| crystal | system | theory | remark | segregation energy relative to a substitutional site in bulk Al$_{3}$Sc (negative = favorable segregation) [eV] |
|---|---|---|---|---|
| Sc atom occupying one Al site at a Σ11 (113)/[1$\bar{1}$0] symmetric tilt grain boundary in Cu3Au-type Al$_{3}$Sc | substituting for Al 3.8 Å from the boundary plane, one antisite atom per 1.11 nm² | r²SCAN | not checked against measurements | -0.23 |